Calculated properties

At the r2SCAN+rVV10 with HSE06 band edges level, P63mc GaN(10-10) on Fm-3m CdO(100) shows a valence offset (film less substrate) of 1.14 eV and a conduction offset (film less substrate) of 3.46 eV.
According to r2SCAN+rVV10, magnesium germanium arsenide (100) [I-42d] on top of AlInP2(001) [P-4m2] [zincblende (100)], lattice match 4 (remark: not checked against measurements) has a valence offset (film less substrate) of 0.28 eV and a conduction offset (film less substrate) of -0.31 eV.
At the r2SCAN+rVV10 level, a cobalt monosilicide (110) [P2_13]/silver gallium sulfide (101) [I-42d] junction (remark: this method failed a lab check: work of separation) shows a work of separation of 1.32 J/m².
At the r2SCAN+rVV10 with HSE06 band edges level, cadmium selenide (10-10) [P6_3mc] on top of hafnium germanate (112) [I4_1/a] shows a valence offset (film less substrate) of 2.84 eV and a conduction offset (film less substrate) of -1.95 eV.